DFT results

B19 VPt [Pmma], at 10 GPa by r²SCAN → density of states within about 0.2 eV of the Fermi energy 0.916 states/eV per atom, Fermi-surface average of vF 3.404 10⁵ m/s
Lu2S2Te [Immm] by GGA-PBEsol (remark: doubtful) → average electron effective mass 0.55 m_e
full-Heusler MnIr2Si by SevenNet-0 (machine-learned potential) → softest optical mode frequency at q = 0 (negative if unstable) 57.49 cm^-1
trigonal KMgBiCl6 [P312], at 3 GPa by r²SCAN → median of the energy distribution of optical transitions 9.105 eV
MgZn3S3Te [R3m] by GGA-PBEsol → cell volume per atom 22.1 Å³ per atom
tetragonal Ba2ScBiN6 [P4/mmm] by r²SCAN → density of states within about 0.2 eV of the Fermi energy 1.046 states/eV per atom
orthorhombic CoRh [Pnma] by GGA-PBEsol → density of states within about 0.2 eV of the Fermi energy 1.517 states/eV per atom, DOS spin polarization near EF 17.52 %, isotropic shear modulus μ (Hill approximation) 111.7 GPa, isotropic Young's modulus in the Voigt–Reuss–Hill (VRH) scheme 289.5 GPa, largest local spin magnetic moment μ_spin 1.657 μB, isotropic Poisson ratio (VRH) 0.296
Li2TeCl6 [P-31m], P-31m order with 67% unlike pairs by r²SCAN+D3(BJ) → cell volume per atom 22.8 Å³ per atom
triclinic Y3CuO6 [P-1] by r²SCAN → isotropic shear modulus μ (Hill approximation) 68.35 GPa, isotropic Young's modulus in the Voigt–Reuss–Hill (VRH) scheme 178.2 GPa, isotropic Poisson ratio (VRH) 0.304, polycrystalline longitudinal sound velocity 6.638 km s⁻¹, speed of sound (shear waves, polycrystal) 3.525 km s⁻¹
Sc4SiGeO10 [I-4m2], +1.5% shear strain between [110] and [001] by PET-OMat-S+D3(BJ) (machine-learned potential) → E_strain 0.699 meV/atom, shear stress τ 1.167 GPa
tetragonal TaTi4W5 [P4/mmm] by LAK (remark: doubtful: it includes the strain energy of another functional's geometry) → formation energy from the elements 0.17 eV per atom
tetragonal Nb2Co3NiSi4 [P-4m2] by GGA-PBEsol → softest optical mode frequency at q = 0 (negative if unstable) 106.7 cm^-1
trigonal HgMn3Se3Te [P3m1], non-spin-polarized by r²SCAN+rVV10 → energy difference ΔE with respect to the ferromagnetically initialised state 2516 meV per Mn atom
tetragonal MgY2Se4 [I-4] by PET-OMat-S+D3(BJ) (machine-learned potential) → isotropic shear modulus μ (Hill approximation) 3.41 GPa, isotropic Young's modulus in the Voigt–Reuss–Hill (VRH) scheme 9.74 GPa, elastic tensor component C11 23.41 GPa, elastic tensor component C12 22.61 GPa, elastic tensor component C13 19.48 GPa, elastic tensor component C33 29.55 GPa
orthorhombic Na2SnCl4 [Cmmm] by SCAN+rVV10 → formation energy from the elements -1.67 eV per atom
tetragonal Zr4Ti4Ag3Hg [I4mm] by SevenNet-l3i5 (machine-learned potential) → bulk elastic modulus 103 GPa
orthorhombic Mg3HfTi2Ag6 [Cmmm], same cell size and shape as Mg3HfTi2Pd6 by HSE → magnetic moment per atom 0.25 μ_B/atom
monoclinic C5H4N2O2 [P21/m] by HSE06+BSE → binding energy of the first direct exciton 2.617 eV, photon energy of the first optically allowed exciton resonance 3.508 eV
Al5PAs2Sb2 [I-4m2] by PET-OMAD-S+D3(BJ) (machine-learned potential) → isotropic shear modulus μ (Hill approximation) 31.60 GPa, isotropic Young's modulus in the Voigt–Reuss–Hill (VRH) scheme 81.85 GPa, elastic tensor component C11 113.6 GPa, elastic tensor component C12 31.79 GPa, elastic tensor component C13 53.97 GPa, elastic tensor component C33 92.52 GPa
tetragonal TaV2Ge2 [P4/mbm], uniaxial strain ∥ [100]: -1% by GGA-PBEsol → density of states within about 0.2 eV of the Fermi energy 0.813 states/eV per atom, E_strain -1.161 meV/atom, uniaxial stress (tension positive) 0.010 GPa
rhombohedral Zr6GaN [R-3] by HSE (remark: doubtful: it includes the strain energy of another functional's geometry) → formation energy from the elements -0.61 eV per atom
trigonal CaInVF6 [P312], uniaxial strain ∥ [0001]: +1% by GGA-PBEsol → magnetic moment per atom 0.22 μ_B/atom
tetragonal TaAg [P4/mmm] by HSE12s → calculated VBM–CBM gap 0.00 eV
orthorhombic Nb4ReMo [Cmmm] by r²SCAN-L (remark: doubtful: it includes the strain energy of another functional's geometry) → formation energy from the elements -0.21 eV per atom
tetragonal Co3Al2 [P4/mmm] by GGA-PBEsol → cell volume per atom 11.1 Å³ per atom
monoclinic MgNi2O3 [C2/m] by PET-OMat-S (machine-learned potential) → cell volume per atom 9.5 Å³ per atom
orthorhombic Fe5PtPdNi [Imma] by GAM (remark: doubtful: it includes the strain energy of another functional's geometry) → energy per atom referenced to the Amm2 atomic arrangement -0.597 meV/atom
Tl5Br4I [C2/m] by PET-OMAD-S (machine-learned potential) → cell volume per atom 36.2 Å³ per atom
triclinic MgGaBSe2STe [P1] by HSE → calculated minimum direct energy gap 2.979 eV
tetragonal Rh2ZnPdBi8 [I4/mmm] by HSE → formation energy from the elements -0.23 eV per atom
rhombohedral Bi2RuAlO6 [R-3], +1.5% isotropic strain within the (0001) plane by r²SCAN → density of states within about 0.2 eV of the Fermi energy 0.426 states/eV per atom, DOS spin polarization near EF -99.96 %, largest local spin magnetic moment μ_spin 0.759 μB, E_strain 6.217 meV/atom, average in-plane stress (σxx + σyy)/2 (tensile > 0) 5.851 GPa
monoclinic K4Pt2Te3Se [Cm] by r²SCAN → calculated VBM–CBM gap 1.02 eV